Within r2SCAN meta-GGA, In-site Si adjacent to In-site Mg in indium phosphide InP (charge 0, Cs symmetry, local vibrational mode: the 10th highest of 12 found about its light atoms, in a phonon gap) (remark: its lab check passed, but had no case like this; further local modes may be missing) is found to have a harmonic wavenumber ν̃ of 209 cm-1, a wavenumber ν̃ in the harmonic approximation (Si-30 replacing Si-28 on the defect's Si site) of 208 cm-1 and a harmonic frequency with ²⁶Mg replacing ²⁴Mg at the defect's Mg site of 209 cm-1. Within rev-vdW-DF2, the band of the bend of OH bonded to Hf and Si (one mode per cell) at the reacting site after the step Hf-O-H* + Hf(NMe2)4 → Hf-O-Hf(NMe2)3* + HNMe2 (earlier: HfCl4 binds at O-H and loses Cl as HCl, then H2O replaces the grafted group's Cl with OH, releasing HCl (three times)) on alpha-cristobalite SiO2 (101) surface carrying 4.9 × 10¹⁴ single silanols/cm² (1.6 nm² cell) (remark: such values missed their lab check in r2SCAN+rVV10; the product may have lower forms) is found to have a band position (harmonic approximation) of 975 cm-1. Within rev-vdW-DF2, the band of the Ga-O stretch of OH bonded to Ga (one mode per cell) at the reacting site before the step O-H* + O-SiMe2(NMe2)* → (O)2SiMe2* + HNMe2 (earlier: SiMe2(NMe2)2 binds at O-H and loses NMe2 as HNMe2) on amorphous InGaZnO4 with 6.9 OH/nm² (1.2 nm² cell) (remark: such values missed their lab check in r2SCAN+rVV10; one small patch, and a learned potential made the glass) is found to have a band position (harmonic approximation) of 582 cm-1. Within r2SCAN meta-GGA, a native N interstitial adjacent to a native N interstitial in gallium nitride GaN (charge 0, C1 symmetry, local vibrational mode: the 5th highest of 7 found about its light atoms, shared by the defect's N and N, in a phonon gap) (remark: its lab check passed, but had no case like this) is found to have a harmonic wavenumber ν̃ of 437 cm-1, a harmonic frequency with ¹⁵N substituted for ¹⁴N at both N atoms of the defect of 428 cm-1 and a harmonic frequency with ¹⁵N substituted for a nearby ¹⁴N atom of 431 cm-1. The band of the bend of CH bonded to two C and Co (mixed with the C-C stretch of CH bonded to two C and Co; the 3rd highest in wavenumber of 6 such; 2 modes per cell) at the reacting site after the step CoCp(CO)2 → Co(C5H5)(CO)* + CO* on Mo(110) with no preadsorbed species (1.1 nm² cell) was studied in DFT (PBEsol) (remark: such values missed their lab check in r2SCAN+rVV10; the product may have lower forms), where its harmonic freq. (intensity-weighted avg.) equals 1023 cm-1. Within DFT (PBEsol), the band of the antisymmetric C-H stretch of CH3 bonded to Si (3 modes per cell) at the reacting site after the step SiMe3* → SiMe2* + Me* (earlier: SiMe3(NMe2) dissociates at its bond to NMe2) on Ru(0001) with no preadsorbed species (1.0 nm² cell) (remark: such values missed their lab check in r2SCAN+rVV10; the product may have lower forms) is found to have a harmonic freq. (intensity-weighted avg.) of 3037 cm-1. Within HSE06 at r²SCAN's lattice, an interstitial H atom adjacent to Hf-site Zr in hafnium oxide HfO2 [Pca21, #29] (charge +1, C1 symmetry, local vibrational mode: the 3rd highest of 3, a bend or wag of H across its bond to O) (remark: may lie within the host's longitudinal optical band) is found to have a harmonic wavenumber ν̃ of 837 cm-1. The band of the O-H stretch of weakly hydrogen-bonded OH bonded to three La (the lower in wavenumber of 2 such; one mode per cell) on hexagonal La2O3(0001) hydroxylated to 10.0 OH groups per nm² (1.2 nm² cell) was studied in rev-vdW-DF2 (remark: such values missed their lab check in r2SCAN+rVV10; one of several forms of this termination), where its band position (harmonic approximation) equals 3582 cm-1. Within DFT (PBEsol), the band of the twist of NH2 bonded to Hf and Si (mixed with the rock of NH2 bonded to Hf and Si; Si-N stretch of NH2 bonded to Si; the 2nd highest in wavenumber of 3 such; one mode per cell) at the reacting site after the step N-H* + HfBr4 → N-HfBr3* + HBr on β-Si3N4(0001) (NH2: 6.0 nm⁻², NH: 6.0 nm⁻²) (1.5 nm² cell) (remark: such values missed their lab check in r2SCAN+rVV10; the product may have lower forms) is found to have a band position (harmonic approximation) of 848 cm-1. The band of the antisymmetric Ru-C stretch of C bonded to O and Ru (mixed with the skeletal bend at Ru bonded to six C and O; one mode per cell) at the reacting site after the step Ru(chd)(CO)3 → Ru(chd)(CO)2* + CO (chd = 1,3-cyclohexadiene) on hydroxylated α-Al2O3(0001), with 15.3 bridging OH per nm² (1.4 nm² cell) was studied in r²SCAN+rVV10 (remark: such values missed their lab check in r2SCAN+rVV10; the product may have lower forms), where its band position (harmonic approximation) equals 495 cm-1 and its vibrational wavenumber in the harmonic approximation with hydrogen exchanged for deuterium equals 490 cm-1. The band of the symmetric Si-H stretch of SiH2 bonded to two Si (one mode per cell) at the reacting site after the step Si2H6(g) → Si2H5* + H* (at the two atoms of one dimer (bare Si and bare Si)) on Si0.5Ge0.5(001)-2×1 (clean) (2.5 nm² cell) was studied in rev-vdW-DF2 (remark: the product may have lower forms), where its band position (harmonic approximation) equals 2106 cm-1. Within DFT (PBEsol), the band of the N-C stretch of CH2 bonded to C and N (mixed with the N-C stretch of CH3 bonded to N; the higher in wavenumber of 2 such; 2 modes per cell) at the reacting site after the step O-H* + Hf(NEtMe)4 → O-Hf(NEtMe)3* + HNEtMe on Si(100)-(2×1), with one OH and one H on each dimer, and every OH on the same side of the row (1.2 nm² cell) (remark: the product may have lower forms) is found to have a harmonic freq. (intensity-weighted avg.) of 1163 cm-1.